LiN2 (space group P63/mmc)
functional: r2SCAN meta-GGA
theoretical energy gap: 0.0 eV

t-zirconia, start: r²SCAN
functional: GW (G₀W₀@r2SCAN)
theoretical energy gap: 6.1 eV
observed: band gap 5.8 eV (tetragonal)

CaMg2Ga4 (space group I4/mmm)
functional: r2SCAN meta-GGA
theoretical energy gap: 0.0 eV

Mg15CdTa8N24 (space group P1)
functional: r2SCANh
theoretical energy gap: 4.0 eV

Y16HfZr15O56 (space group R-3m)
functional: HSE06 hybrid DFT
theoretical energy gap: 4.4 eV

β-gallium(III) selenide (space group Cc)
functional: DD-r2SCANH with spin-orbit coupling
theoretical energy gap: 2.4 eV
observed: band gap 1.98 eV (β, 300 K, electrical)

Co2VGa (space group Fm-3m)
functional: r2SCAN meta-GGA
theoretical energy gap: 0.0 eV

Ba2La2Co4O11 (space group Pmmm)
functional: r2SCAN+U
theoretical energy gap: 0.0 eV

BaAg2SiS4 (space group I-42m)
functional: HSE06 hybrid DFT
theoretical energy gap: 2.0 eV
observed: band gap 2.2 eV (tetragonal)

Ag18Bi5AuSe18 (space group P1)
functional: HSE06 hybrid DFT
theoretical energy gap: 0.6 eV

CaGdTh(PO4)3 (space group P1)
functional: HSE06 hybrid DFT
theoretical energy gap: 6.7 eV

Ag2MgGeO4 (space group I-4)
functional: HSE06 with spin-orbit coupling
theoretical energy gap: 1.9 eV